{"formula": "a-InGaZnO4 cooled at a rate of 3 × 10¹² K/s", "case": "Ga atom (bonded to 4 O; 3.87 Å from the defect) at an O vacancy (charge 0; the missing O was bonded to 2 In, 1 Ga and 1 Zn; nearest metals Zn at 1.5 Å, In at 1.9 Å, Ga at 2.1 Å, In at 3.0 Å and Ga at 3.6 Å)", "xc": "LAK on r2SCAN geometries", "remark": "such values missed their lab check; a learned potential made the glass; includes a lasting rearrangement of the glass", "quadrupole coupling C_Q of ⁷¹Ga [MHz]": 31.2}